compound & symmetry & case & theory & remark & result \\
\hline
IrRu$_2$ & I4/mmm, #139 & with the lattice vectors of IrPt$_2$ & PBEsol+DMFT & - & calculated E$_{gap}$ 0.0 eV \\
ordered Ga$_{2.5}$Al$_{0.5}$NSb$_2$ & P3m1, #156 & - & MVS & - & density of states within about 0.4 eV of the Fermi energy 0.100 states/eV per atom \\
LiCuIn2Se4 & I-42m & - & DFT-r2SCAN & - & formation energy per atom -0.8 eV/atom \\
Cs$_6$OTe$_2$ & Fm-3m, #225 & - & DFT-HSE06 & - & volume per atom 44 Å^3/atom \\
ordered MgZn$_{0.25}$Cd$_{0.75}$Al & P-43m, #215 & - & PET-OMAD-S (machine-learned potential) & - & longitudinal sound velocity v$_l$ (polycrystalline) 4.412 km/s; S-wave velocity of the polycrystalline material 2.181 km/s; Θ$_D$ (elastic) 262.5 K \\
YCuZn$_4$ & R3m, #160 & - & DFT-PBEsol & - & density of states within about 0.2 eV of the Fermi energy 0.491 states/eV per atom \\
NaMgTeI & P3m1, #156 & - & PET-OMAD-S (machine-learned potential) & - & lowest zone-center optical phonon frequency (negative if imaginary) 39.44 cm⁻¹; Tr(κ$_L$)/3 at room temperature 0.946 W m⁻¹ K⁻¹; κ$_{lat}$ ⊥ c at room temperature 1.017 W m⁻¹ K⁻¹; κ$_L$ along the c axis at room temperature 0.805 W m⁻¹ K⁻¹; average κ$_L$ at room temperature (isotopically pure) 0.955 W m⁻¹ K⁻¹ \\
PdCd & Pm-3m, #221 & with the lattice vectors of PdIn & LAK & doubtful & avg. Fermi velocity v$_F$ 7.973 10⁵ m/s \\
Ba$_2$Ca$_4$Sr$_3$Mg$_3$ & C2/m, #12 & - & DFT-r2SCAN & - & density ρ 2.439 g/cm^3; nearest-neighbor distance averaged over all atoms 3.636 Å; a-axis lattice constant 17.67 Å; b lattice parameter 5.869 Å; unit cell dimension c 10.12 Å; conventional unit-cell parameter β 90.55 ° \\
ordered Mg$_{0.4}$Cd$_{0.4}$Hg$_{0.2}$Te & R3m, #160 & -2.4% equibiaxial strain in (0001) & DFT-r2SCAN & - & volume per atom 34 Å^3/atom \\
HfAuAl & F-43m, #216 & - & PET-OMat-S (machine-learned potential) & - & longitudinal sound velocity v$_l$ (polycrystalline) 4.243 km/s; S-wave velocity of the polycrystalline material 2.145 km/s; Θ$_D$ (elastic) 261.0 K \\
TaZr$_2$S$_5$Se & P3m1, #156 & with the lattice vectors of TaMo$_2$S$_5$Se & rVV10 & - & nearest-neighbor distance averaged over all atoms 2.524 Å; mean distance between the zirconium site and the 6 closest atoms 2.564 Å \\
VMoP$_2$ & Pmm2, #25 & 1/1 SL & DFT-PBEsol & - & density of states within about 0.4 eV of the Fermi energy 0.498 states/eV per atom; G$_{Hill}$ 136.7 GPa; Young's modulus E in the Hill approximation 337.5 GPa; Drude plasma energy ħω_p averaged over directions 4.142 eV; ⟨ρλ⟩ (orientational average) 12.28 10⁻¹⁶ Ω m²; polycrystalline Poisson's ratio ν (Hill average) 0.235 \\
BaLaZn$_4$ & P6/mmm, #191 & - & DFT-r2SCAN & - & a-axis lattice constant 4.718 Å; unit cell dimension c 7.910 Å; density ρ 5.858 g/cm^3; nearest-neighbor distance averaged over all atoms 2.944 Å \\
MnCo$_2$Ga$_3$ & P4/mmm, #123 & - & DFT-r2SCAN & - & volume per atom 12 Å^3/atom \\
Ca$_2$VAsO$_7$ & Cm, #8 & - & r2SCAN+D3(BJ) & - & low-frequency dielectric constant 8 \\
HfPdTe$_4$ & P-3m1, #164 & - & DFT-r2SCAN & - & density of states within about 0.2 eV of the Fermi energy 0.261 states/eV per atom; ⟨ρλ⟩ (orientational average) 70.57 10⁻¹⁶ Ω m²; in-plane ρ$_0$ × λ (⊥ c) 65.17 10⁻¹⁶ Ω m²; ρλ figure of merit for c-axis transport 84.61 10⁻¹⁶ Ω m² \\
LaAgO$_3$ & R-3c, #167 & - & DFT-PBEsol & - & volume per atom 13 Å^3/atom \\
Bi3SbO2S4 & Cm & - & MACE-MPA-0+D3(BJ) (machine-learned potential) & - & formation energy per atom -0.8 eV/atom \\
ZrTiCo6Al4 & I4/mmm & - & optB88-vdW & doubtful: it includes the strain energy of another functional's geometry & formation energy per atom -0.5 eV/atom \\
YCuOS & R-3m, #166 & - & DFT (LDA) & - & directional harmonic mean hole mass ⟨1/m$_h$*⟩⁻¹ 0.768 m₀ \\
YIn$_2$GaN$_4$ & Pm, #6 & - & MGGAC & - & average electron effective mass 0.16 m₀ \\
YZr$_2$Ni$_2$ & I4/mmm, #139 & - & DFT-r2SCAN & - & volume per atom 20 Å^3/atom \\
ordered Cd$_{0.5}$Hg$_{0.5}$C$_2$N$_2$SeS & C2, #5 & - & EV93 & - & average electron effective mass 1.58 m₀ \\